1. H2O2* dissociation to OOH* + H* on CH2CHCH2/Rh(111) with 3.0 CH2CHCH2 species/nm², 1.01 nm² cell: harmonic transition-state theory on RPBE//rev-vdW-DF2 (remark: may be too fast, as any rise to the separated fragments isn't counted; a reactant or product has no intact minimum; the reactant is unbound in this method, so this means little) log10 of the forward rate constant in s⁻¹ (200 °C) 8.0, log10 of the forward rate constant in s⁻¹ (300 °C) 8.8, log10 of the forward rate constant in s⁻¹ (400 °C) 9.4
2. the reaction (CH3)2NNH2* → CH3N(CH2)NH2* + H* on Ir(111) precovered with 3.1 acac per nm², 1.61 nm² cell, acac: acetylacetonate: harmonic transition-state theory on RPBE//rev-vdW-DF2 (remark: the layer has a lower arrangement that the search missed; the layer rearranges into a higher form than its reference, and a lower one may exist; the search may have missed a lower arrangement of the layer; may be too fast, as any rise to the separated fragments isn't counted; the reactant is unbound in this method, so this means little) log10 of the forward rate constant in s⁻¹ (200 °C) -14.0, log10 of the forward rate constant in s⁻¹ (300 °C) -9.7, log10 of the forward rate constant in s⁻¹ (400 °C) -6.8
3. decomposition of CH3CH(CH3)OH* to CH3C(CH3)OH* + H* on the (110) surface of molybdenum precovered with ethylbenzene at 1.7 molecules per square nanometer, 1.75 nm² cell, PhEt: ethylbenzene: harmonic transition-state theory on optB88-vdW//rev-vdW-DF2 (remark: the same calculation in rev-vdW-DF2 missed its lab check on clean surfaces' barriers; the search may have missed a lower arrangement of the layer; may be too fast, as any rise to the separated fragments isn't counted) log10 of the forward rate constant in s⁻¹ (200 °C) 3.2, log10 of the forward rate constant in s⁻¹ (300 °C) 4.9, log10 of the forward rate constant in s⁻¹ (400 °C) 6.1
4. reaction Ru(acac)3* → Ru(acac)2* + acac* on Al/Ru-terminated RuAl(110), acac: acetylacetonate: harmonic transition-state theory on optB88-vdW//rev-vdW-DF2 (remark: the same calculation in rev-vdW-DF2 missed its lab check on barriers) log10 of the forward rate constant in s⁻¹ (200 °C) 6.9, log10 of the forward rate constant in s⁻¹ (300 °C) 7.9, log10 of the forward rate constant in s⁻¹ (400 °C) 8.5, log10 of the backward rate constant in s⁻¹ (300 °C, per site at unit coverages) 2.1, log10 of the reaction probability per collision from the gas (300 °C) 0.0
5. reaction Si2Cl6* → SiCl2SiCl3* + Cl* on Si-terminated C54-TiSi2(111) precovered with 3.3 (Cp) per nm², 1.82 nm² cell: harmonic transition-state theory on RPBE//rev-vdW-DF2 (remark: the barrier may be too high, as the path starts above the reactants' lowest state; the barrier may be too low, as DFT didn't follow the whole path; may be too fast, as any rise to the separated fragments isn't counted; the reactant is unbound in this method, so this means little) log10 of the forward rate constant in s⁻¹ (200 °C) -9.6, log10 of the forward rate constant in s⁻¹ (300 °C) -5.6, log10 of the forward rate constant in s⁻¹ (400 °C) -2.8
6. reaction Al(acac)* → Al* + acac* on Al/Cu-terminated η2-CuAl(001) (axes b < c < a), acac: acetylacetonate: harmonic transition-state theory on r2SCAN+rVV10//rev-vdW-DF2 (remark: the same calculation in rev-vdW-DF2 missed its lab check on barriers; DFT didn't follow the whole path) log10 of the forward rate constant in s⁻¹ (200 °C) 0.1, log10 of the forward rate constant in s⁻¹ (300 °C) 2.6, log10 of the forward rate constant in s⁻¹ (400 °C) 4.4, log10 of the backward rate constant in s⁻¹ (300 °C, per site at unit coverages) 5.5
7. bond scission of adsorbed Al(C2H5)F that gives AlF* and C2H5* on the Al-terminated (10-11) surface of Ni2Al3: harmonic transition-state theory on optB88-vdW//rev-vdW-DF2 (remark: the same calculation in rev-vdW-DF2 missed its lab check on barriers; the barrier may be too low, as DFT didn't follow the whole path) log10 of the forward rate constant in s⁻¹ (200 °C) 8.2, log10 of the forward rate constant in s⁻¹ (300 °C) 8.9, log10 of the forward rate constant in s⁻¹ (400 °C) 9.5, log10 of the backward rate constant in s⁻¹ (300 °C, per site at unit coverages) 5.5
8. Ru(acac)3* → Ru(CH3C(O)CHC(CH2)O)(acac)2* + H* step on ruthenium (10-15) bearing 5.9 adsorbed O atoms per nm², 1.69 nm² cell, acac: acetylacetonate: harmonic transition-state theory on RPBE//rev-vdW-DF2 (remark: the layer rearranges into a higher form than its reference, and a lower one may exist; the search may have missed a lower arrangement of the layer; may be too fast, as any rise to the separated fragments isn't counted; the reactant is unbound in this method, so this means little) log10 of the forward rate constant in s⁻¹ (200 °C) 5.8, log10 of the forward rate constant in s⁻¹ (300 °C) 6.8, log10 of the forward rate constant in s⁻¹ (400 °C) 7.6
9. reaction Cu(dmap)* → Cu(CH3N(CH2)CH2CH(CH3)O)* + H* on Al/Cu-terminated θ-CuAl2(101), dmap: 1-dimethylamino-2-propoxide: harmonic transition-state theory on rev-vdW-DF2 (remark: this method missed its lab check on barriers) log10 of the forward rate constant in s⁻¹ (200 °C) -4.5, log10 of the forward rate constant in s⁻¹ (300 °C) -1.3, log10 of the forward rate constant in s⁻¹ (400 °C) 1.0
10. HCN(ads) → CH(ads) + N(ads) on TaSi2(10-12) (Si termination, Si precoverage 7.9 nm⁻²), 1.53 nm² cell: harmonic transition-state theory on rev-vdW-DF2 (remark: this method missed its lab check on clean surfaces' barriers) log10 of the forward rate constant in s⁻¹ (200 °C) 1.7, log10 of the forward rate constant in s⁻¹ (300 °C) 3.7, log10 of the forward rate constant in s⁻¹ (400 °C) 5.1, log10 of the reaction probability per collision from the gas (300 °C) -0.8
11. reaction Ni(CH3CH(CH3)NCHCHNC(CH3)CH3)(iPr-dad)* → Ni(iPr-dad)* + CH3CH(CH3)NCHCHNC(CH3)CH3* on Ni(111), iPr-dad: 1,4-diisopropyl-1,4-diazabutadiene: harmonic transition-state theory on optB88-vdW//rev-vdW-DF2 (remark: the same calculation in rev-vdW-DF2 missed its lab check on barriers; close to its periodic image, so may depend on the cell's size; the saddle has no imaginary mode on a rigid slab) log10 of the forward rate constant in s⁻¹ (200 °C) 1.4, log10 of the forward rate constant in s⁻¹ (300 °C) 3.4, log10 of the forward rate constant in s⁻¹ (400 °C) 4.9
12. surface step SiI2CH3* → CH3* + SiI2* on molybdenum/silicon-terminated tetragonal MoSi2(110): harmonic transition-state theory on rev-vdW-DF2 (remark: this method missed its lab check on barriers) log10 of the forward rate constant in s⁻¹ (200 °C) -8.5, log10 of the forward rate constant in s⁻¹ (300 °C) -4.8, log10 of the forward rate constant in s⁻¹ (400 °C) -2.2, log10 of the backward rate constant in s⁻¹ (300 °C, per site at unit coverages) 2.0